Simulation summary

1. amorphous In-Ga mixed oxide with a molar In-to-Ga ratio of 2:1, O atom (bonded to 4 In; 3.97 Å from the defect) at interstitial H (charge +1; as a hydroxyl; nearest metals Ga at 2.5 Å, In at 2.7 Å, In at 2.8 Å, Ga at 3.1 Å and In at 3.1 Å): HSE06 on r²SCAN geometries (remark: such values missed their lab check; a learned potential made the glass; includes a lasting rearrangement of the glass) ¹⁷O quadrupole coupling C_Q (eQV_zz/h) -3.78 MHz
2. amorphous In-Ga mixed oxide with a molar In-to-Ga ratio of 1:5, O atom (bonded to 1 In and 2 Ga; 3.34 Å from the defect) at an O vacancy (charge 0; the missing O was bonded to 3 Ga; nearest metals Ga at 1.5 Å, Ga at 1.8 Å, Ga at 2.4 Å, Ga at 2.9 Å and In at 3.6 Å): DFT (r2SCAN) (remark: such values missed their lab check; a learned potential made the glass) ¹⁷O quadrupole coupling C_Q (eQV_zz/h) 5.15 MHz, asymmetry parameter of the nuclear quadrupole interaction 0.45